Calculated properties

Calculations on the reaction [C2H3O2]* + RuCp2 → C5H5* + [C2H3O2]Ru(C5H5) (RuCp2 = bis(cyclopentadienyl)ruthenium) at a full inhibitor layer of acetic acid (bound by AcOH + OH* → C2H3O2* + H2O; 0.7 per nm²) on methylated amorphous SiO2 (a model of SiOCH), with 2.8 Si-CH3 and 1.4 OH per nm² (1.45 nm² cell) with optB88-vdW//r2SCAN+rVV10 (remark: not checked against measurements; a higher saddle may lie on the way; from a constrained structure, not a true saddle; one patch of a glass that a learned potential made; the slab may have a lower form) yield a transition-state energy (relative to the separated reactants) of 2.77 eV and an activation barrier (from the adsorbed state) of 3.50 eV.

Calculations on the reaction Ta(NMe2)5 → Ta(NMe2)4* + NMe2* (Ta(NMe2)5 = pentakis(dimethylamido)tantalum) at a full inhibitor layer of butanethiol (bound by BuSH → C4H9S* + ½ H2; 5.7 per nm²) on bare Ru(0001) surface (cell footprint 1.57 nm²) with rev-vdW-DF2//r2SCAN+rVV10 (remark: not checked against measurements; a surface atom is drawn up, over an unknown barrier; the top may be a constrained point on the way into the layer) yield a transition-state energy (relative to the separated reactants) of 6.43 eV and a shift of the transition-state energy by the inhibitor (inhibited less uninhibited surface, each at its best site) of 8.03 eV.

Calculations on the reaction [CH2O]* + HfCp(NMe2)3 → NMe2* + [CH2O]Hf(C5H5)(NMe2)2* (HfCp(NMe2)3 = (cyclopentadienyl)tris(dimethylamido)hafnium) at a full inhibitor layer of trimethoxy(propyl)silane (bound by Si(nPr)(OMe)3 → SiC5H13O2* + CH2O* + ½ H2; 2.0 per nm²) on bare W(110) surface (cell footprint 1.48 nm²) with optB88-vdW//r2SCAN+rVV10 (remark: not checked against measurements; from a constrained structure, not a true saddle) yield a transition-state energy (relative to the separated reactants) of 1.93 eV and an activation barrier (from the adsorbed state) of 3.09 eV.

Calculations on the reaction O-[C3H9Si]* + Hf(OtBu)4 → O-Hf(OtBu)3* + [C3H9Si]OtBu (Hf(OtBu)4 = tetrakis(tert-butoxo)hafnium) at a full inhibitor layer of (dimethylamino)trimethylsilane (bound by SiMe3(NMe2) + H* → SiC3H9* + C2H7N; 2.5 per nm²) on a-HfO2 slab with 6.7 surface OH per nm² (cell footprint 1.19 nm²) with r2SCAN+rVV10 (remark: not checked against measurements; one patch of a glass that a learned potential made) yield a transition-state energy (relative to the separated reactants) of 1.08 eV, a reaction energy (from the separated reactants to the adsorbed products) of -0.49 eV and a reaction energy (from the separated reactants to the separated products) of -0.38 eV.

Calculations on the reaction [C5HF6O2]* + HfCp(NMe2)3 → NMe2* + [C5HF6O2]Hf(C5H5)(NMe2)2 (HfCp(NMe2)3 = (cyclopentadienyl)tris(dimethylamido)hafnium) at a full inhibitor layer of hexafluoroacetylacetone (enol) (bound by Hhfac + NH2* → C5HO2F6* + NH3; 1.7 per nm²) on amorphous Si3N4 with 4.3 NH2 and 4.3 NH per nm² (1.16 nm² cell) with rev-vdW-DF2//r2SCAN+rVV10 (remark: not checked against measurements; a higher saddle may lie on the way; its edge-sharing tetrahedra may be unusually reactive; one patch of a glass that a learned potential made; the slab has a lower form) yield a transition-state energy (relative to the separated reactants) of 2.46 eV and an activation barrier (from the adsorbed state) of 3.04 eV.

With HSE06-D3(BJ)//r2SCAN+rVV10, we obtain for the reaction O-[C4H12NSi]* + MoO2Cl2 → O-MoOCl2(O[C4H12NSi])* at a full inhibitor layer of bis(dimethylamino)dimethylsilane (bound by SiMe2(NMe2)2 + H* → SiC4H12N* + C2H7N; 1.8 per nm²) on a-Al2O3 slab with 7.2 surface OH per nm² (cell footprint 1.11 nm²) (remark: not checked against measurements; one patch of a glass that a learned potential made; the slab has a lower form) a transition-state energy (relative to the separated reactants) of 0.67 eV, an activation barrier (from the adsorbed state) of 2.33 eV and a reaction energy (from the separated reactants to the adsorbed products) of -1.07 eV.

With optB88-vdW//r2SCAN+rVV10, we obtain for the reaction Mo(NtBu)2(NMe2)2 → Mo(NtBu)(NMe2)2* + NtBu* (Mo(NtBu)2(NMe2)2 = bis(tert-butylimido)bis(dimethylamido)molybdenum) at a full inhibitor layer of bis(dimethylamino)dimethylsilane (bound by SiMe2(NMe2)2 → SiC6H17N2* + ½ H2; 2.0 per nm²) on bare Mo(110) (1.54 nm² cell) (remark: not checked against measurements; from a constrained structure, not a true saddle; its electronic state is in doubt) a transition-state energy (relative to the separated reactants) of 5.32 eV, an activation barrier (from the adsorbed state) of 6.34 eV and a shift of the transition-state energy by the inhibitor (inhibited less uninhibited surface, each at its best site) of 9.54 eV.

With rev-vdW-DF2//r2SCAN+rVV10, we obtain for the reaction [C4H9S]* + Ru(EtCp)2 → EtCp* + [C4H9S]Ru(EtCp) (Ru(EtCp)2 = bis(ethylcyclopentadienyl)ruthenium) at a full inhibitor layer of butanethiol (bound by BuSH → C4H9S* + ½ H2; 5.6 per nm²) on pristine (100) surface of TiN (cell footprint 1.78 nm²) (remark: not checked against measurements; from a constrained structure, not a true saddle; the reference layer relaxed to a lower form) a transition-state energy (relative to the separated reactants) of 7.60 eV.